First-principles data

* Al1 C2 Sb1 Zr4 (P-6m2, #187), (11-20) surface, 6.7 Å slab: DFT-PBEsol surface energy 1.97 J/m2
* Al1 Pb2 Zr5 (I4/mcm, #140), (101) surface, 7.4 Å slab: DFT-r2SCAN surface energy 1.60 J/m2
* RbBrF2 (R-3m), (11-20) surface, 9.1 Å film: r2SCAN+D3(BJ) surface energy 0.21 J/m2
* MgAg3Zn3 (P63/m), (0001) surface, 9.0 Å film: optPBE-vdW (remark: doubtful: it includes the strain energy of another functional's geometry) surface energy 0.79 J/m2
* TiTaNbRu3 (P4mm), (110) surface, 6.5 Å film: r2SCAN+SOC (remark: doubtful: it includes the strain energy of another functional's geometry) surface energy 2.53 J/m2
* Ni7 Pt5 (C2/m, #12), (001) surface, 11.0 Å slab: HISS (remark: doubtful: it includes the strain energy of another functional's geometry) surface energy 1.89 J/m2
* Al4 Cu2 Fe1 (I4/mmm, #139), (101) surface, 11.5 Å slab: DFT-r2SCAN surface energy 1.64 J/m2
* Mg1 Y1 Zn1 (P-62m, #189), (10-10) surface, 6.4 Å slab: vdW-DF-cx (remark: doubtful: it includes the strain energy of another functional's geometry) surface energy 1.59 J/m2
* Bi1 Ga1 Hf2 Pt2 (I-42d, #122), (110) surface, 4.5 Å slab: DFT-PBEsol surface energy 1.63 J/m2
* Gd1 Na1 Se2 (R-3m, #166), (11-20) surface, 4.1 Å slab: HSEsol (remark: doubtful: it includes the strain energy of another functional's geometry) surface energy 0.64 J/m2
* Mg1 Mo1 N2 (P6_3/mmc, #194), (11-20) surface, 4.3 Å slab: DFT-r2SCAN surface energy 3.17 J/m2
* PdNi3In6 (P3m1), (11-20) surface, 4.4 Å film: DFT-r2SCAN surface energy 1.00 J/m2
* Co4 Ni3 (P6_3/m, #176), (0001) surface, 4.0 Å slab: MEAM (force field) surface energy 1.68 J/m2
* WTiSi2 (Pmn21), (100) surface, 6.0 Å film: MACE-MPA-0 (machine-learned potential) surface energy 1.70 J/m2
* Cu1 In1 Y1 (P-62m, #189), (10-10) surface, 6.4 Å slab: DFT (LDA) (remark: doubtful: it includes the strain energy of another functional's geometry) surface energy 1.58 J/m2
* Au (C2/m), (100) surface, 8.9 Å film: EAM (force field) surface energy 1.02 J/m2; vs lab value: Au (Fm-3m): mean surface energy 1.4 J/m² (solid-vapor)
* Au1 Ni1 Sn4 (P4/mmm, #123), (101) surface, 7.4 Å slab: BEEF-vdW (remark: doubtful: it includes the strain energy of another functional's geometry) surface energy 0.35 J/m2
* Br1 F3 Pd1 Rb2 (Amm2, #38), (110) surface, 9.0 Å slab: r2SCAN+rVV10 (remark: doubtful: it includes the strain energy of another functional's geometry) surface energy 0.36 J/m2
* CaHOF (Pmn21), (100) surface, 8.8 Å film: DFT-r2SCAN surface energy 0.89 J/m2
* Ba2 Pt1 Si1 (R3m, #160), (11-20) surface, 8.6 Å slab: DFT-PBEsol surface energy 0.61 J/m2
* YWO4 (C2/c), (010) surface, 5.5 Å film: DFT (LDA) (remark: doubtful: it includes the strain energy of another functional's geometry) surface energy 1.09 J/m2
* PdSe2 (Pa-3), (010) surface, 6.0 Å film: DFT-PBEsol surface energy 0.32 J/m2
* Ca3 Fe1 N3 (Cmcm, #63), (001) surface, 5.0 Å slab: DFT-r2SCAN (remark: doubtful: it includes the strain energy of another functional's geometry) surface energy 0.90 J/m2
* Co1 Ge3 Pr1 (I4mm, #107), (100) surface, 6.4 Å slab: DFT-PBEsol surface energy 1.22 J/m2